crystal & symmetry & system & method & remark & result \\
\hline
Li8N2Te & I41md, tetragonal & V_Li center, crystallographic site 16c, frac. coords. [0.19, 0.25, 0.55] & DFT-HSE06 & further charges may be stable & transition level above valence band (0/-1) 0.42 eV; transition level below conduction band (0/-1) 2.97 eV \\
beta-RuP4 & P-1 & interstitial H & DFT-HSE06 & - & transition level above valence band (+1/-1) 1.18 eV; transition level below conduction band (+1/-1) 0.74 eV \\
RbBiCr4O14 (rubidium bismuth chromium oxide) & P21/c, monoclinic & Ba_Rb center & DFT-HSE06 & further charges may be stable & transition level above valence band (+1/0) 2.50 eV; transition level below conduction band (+1/0) 0.92 eV \\
alpha-Al2O3 & R-3c & C on Al's site next to C on Al's site & PBE0 & - & transition level above valence band (+4/+3) 0.44 eV; transition level above valence band (+3/+2) 0.63 eV \\
Ruddlesden-Popper Ba2SnO4 & I4/mmm & interstitial H & r2SCAN with HSE06 band edges & - & transition level above valence band (+1/-1) 3.43 eV; transition level below conduction band (+1/-1) 0.94 eV \\
Sr7Zr(BO3)6 & R-3 & Al on Zr's site & DFT-HSE06 & further charges may be stable & transition level above valence band (0/-1) 0.84 eV; transition level below conduction band (0/-1) 5.02 eV \\
chalcopyrite zinc tin nitride & - & Li_Zn center & DD-RSH-CAM & - & transition level above valence band (0/-1) 0.05 eV; transition level below conduction band (0/-1) 1.20 eV \\
Ba3Hf2O7 & I4/mmm & Hf vacancy & DFT-HSE06 & - & transition level above valence band (-3/-4) 1.71 eV; transition level below conduction band (-3/-4) 3.48 eV \\
GaSe & P-6m2 & F on Se's site, site 2g at 0 0 0.35 & DFT-HSE06 & - & transition level above valence band (+1/0) 0.85 eV; transition level below conduction band (+1/0) 0.99 eV; transition level above valence band (0/-1) 0.91 eV; transition level below conduction band (0/-1) 0.93 eV \\
scandium carbodiimide & R-3c, rhombohedral & O_N center & r2SCAN with HSE06 band edges & - & transition level above valence band (+1/-1) 3.14 eV; transition level below conduction band (+1/-1) 1.52 eV \\
DyAl3Cl12 (dysprosium aluminum chloride) & P3112, trigonal & V_Cl center, crystallographic site 6c, frac. coords. [0.01, 0.18, 0.51] & r2SCAN+rVV10 with HSE06 band edges & 4f levels left out & transition level above valence band (+1/0) 3.60 eV; transition level below conduction band (+1/0) 2.11 eV; transition level above valence band (0/-1) 3.84 eV; transition level below conduction band (0/-1) 1.86 eV \\
Ba2In2O5 & Ima2 & interstitial O & DFT-HSE06 & further charges may be stable & transition level above valence band (0/-1) 0.57 eV; transition level below conduction band (0/-1) 1.61 eV; transition level above valence band (-1/-2) 0.68 eV; transition level below conduction band (-1/-2) 1.50 eV \\